DFT results

a constant relaxation time in r²SCAN with spin-orbit coupling gives laitakarite (Bi4Se3) [R-3m, no. 166] a Seebeck coefficient without doping at 300 K of -49 μV/K, a Seebeck coefficient with 10²⁰ electrons per cm³ at 300 K from the bands alone of -47 μV/K and a Seebeck coefficient with 10²⁰ holes per cm³ at 300 K from the bands alone of -41 μV/K.

a constant relaxation time in r²SCAN with spin-orbit coupling predicts that Hg3Te2S [Imm2, no. 44] (temperature: 300) has a Seebeck coefficient without doping at 300 K of -39 μV/K.

a constant relaxation time in r²SCAN with spin-orbit coupling predicts that half-Heusler CaAuBi (temperature: 300) has a Seebeck coefficient without doping at 300 K of -33 μV/K.